Computed values

When AlBN2 in #160 is calculated with WC, the calculated Eg (direct) is 3.916 eV.
We ran MACE-MPA-0 (machine-learned potential) on AgAu2PdIn2 in P3m1 and found that its formation energy from the elements is -0.2 eV per atom.